crystal & symmetry & system & functional & remark & result \\
\hline
BiGaO3 & No. 161 & (11-20)-oriented surface, 5.5 Å film & r2SCAN+rVV10 & doubtful: it includes the strain energy of another functional's geometry & E_surf 1.05 J/m2 \\
tungsten diselenide & - & Nb_W center in a sheet, 25% Nb & LDA & - & geometric thickness (center to center of the outermost atoms) 3.368 Å; average distance from the impurity site to the 6 nearest atoms 2.549 Å; ΔA_atom/A_atom 1.668 % \\
MgZnO2 & No. 65 & (010)-oriented surface, 7.9 Å film & PBE & - & workfunction 5.07 eV \\
Mo2ReS6 & No. 8 & - & LDA & - & computed VBM–CBM gap 0.00 eV \\